Calculated properties

| Compound | Case | Theory | Average length of bonds to Sn [Å] |
|---|---|---|---|
| HfO2:Sn (Pca2₁, Sn on 6.25% of cation sites) | (111) film, 0% biaxial strain, one Hf30Sn2O64 SQS | r2SCAN+rVV10 | 2.116 |